Calculated properties

bcc Fe (Im-3m)
functional: BLYP
K0: 161 GPa
measured: bulk modulus 165 GPa